## La₂YRhO₆ (P2₁/c, #14)
r²SCAN results
V/N: 13.8 Å³/atom

## cadmium polonide (P6₃mc, #186)
r²SCAN results
shear modulus μ: 11 GPa
Young's modulus of elasticity: 29 GPa

## ScHg₂Sn (Cmcm, #63)
r2SCAN+rVV10 results
crystallographic density D_x: 10.74 g cm⁻³
decomposition energy ΔE_d (compound minus competing phases): 68 meV/atom
cohesion energy: 2.59 eV/atom
DOS(E_F): 0.39 per eV per atom

## Sc₄O₅(001) surface (I4/m, #87)
r²SCAN results
specific surface energy: 1.10 J/m²

## palladium monotelluride (P2₁/c, #14)
r2SCAN+rVV10 results
crystallographic density D_x: 8.92 g cm⁻³
cohesion energy: 3.84 eV/atom
DOS(E_F): 0.428 per eV per atom
measured: PdTe (P63/mmc): cohesive energy 3.24 eV per atom (heats of formation); PdTe (kotulskite, nickeline type, P63/mmc): density 9.18 g/cm³

## LiSn₂As₂ (R3m, #160)
rev-vdW-DF2 results
enthalpy of formation: -0.25 eV/atom

## CaAg4O3 (R-3m)
r²SCAN results
crystallographic density D_x: 7.54 g cm⁻³
decomposition energy ΔE_d (compound minus competing phases): 95 meV/atom
cohesion energy: 3.60 eV/atom
DOS(E_F): 0.31 per eV per atom

## Rb₃BaNi₂Ir₂O₁₂ (R3m, #160)
r²SCAN results
shear modulus μ: 38 GPa
Young's modulus of elasticity: 100 GPa

## NiMnO₃ (Pnnm, #58)
r2SCAN+U results
V/N: 10.1 Å³/atom

## cubic gallium nitride
r²SCAN results
calculated E_g^dir: 2.17 eV
measured: band gap 3.3 eV (zincblende, 0 K, direct)

## Zr₂O₃(CO₃) (P1̄, #2)
r2SCAN+rVV10 results
total magnetic moment per atom: 0.00 Bohr magnetons per atom

## WCu₃ (P1̄, #2)
r²SCAN results
crystallographic density D_x: 12.27 g cm⁻³
decomposition energy ΔE_d (compound minus competing phases): 53 meV/atom
cohesion energy: 4.86 eV/atom
DOS(E_F): 0.33 per eV per atom

## InCrBr₇ (P1̄, #2)
r2SCAN+U+rVV10 results
remark: the magnetic order is undecided
maximum local magnetic moment: 2.91 μB
μ_0M: 0.00 T
energy advantage of parallel spin alignment over the best alternative arrangement: -1 meV per magnetic atom

## Mn₂Pd₃ (I4/mmm, #139)
r²SCAN results
total magnetic moment per atom: 0.00 Bohr magnetons per atom

## Au₂UTe₆ (I4/mmm, #139)
r2SCAN+rVV10 results
V/N: 27.4 Å³/atom

## Ru₃Ge₂ (Pnma, #62)
r²SCAN results
total magnetic moment per atom: 0.35 Bohr magnetons per atom